Computed values

r2SCAN gives D022 Pd$_{3}$Ta (I4/mmm, #139) a second-order elastic constant C$_{11}$ of 307 GPa, a second-order elastic constant C$_{12}$ of 210 GPa, a second-order elastic constant C$_{13}$ of 178 GPa, a second-order elastic constant C$_{33}$ of 335 GPa, a second-order elastic constant C$_{44}$ of 119 GPa and a second-order elastic constant C$_{66}$ of 128 GPa.
r2SCAN gives BIrRh (P2$_{1}$/m, #11) a second-order elastic constant C$_{44}$ of 64.7 GPa, a second-order elastic constant C$_{55}$ of 80.1 GPa, a second-order elastic constant C$_{66}$ of 128 GPa, a second-order elastic constant C$_{15}$ of -21.5 GPa, a second-order elastic constant C$_{25}$ of -2.6 GPa and a second-order elastic constant C$_{35}$ of -94.3 GPa.